formula, space group, system, theory, calculated electronic band gap [eV]
orthorhombic hafnium zirconium nitride (Hf2ZrN), No. 65, -1.2% uniaxial deformation along [010], optB88-vdW, 0.00
monoclinic intermetallic TiAu2, No. 10, -, HISS, 0.00
cubic barium aluminum tantalum oxide (Ba2AlTaO6), No. 225, 5 GPa, HSE06, 4.82
cubic tantalum zirconium carbide (TaZr3C4), No. 221, -, HSE06, 0.00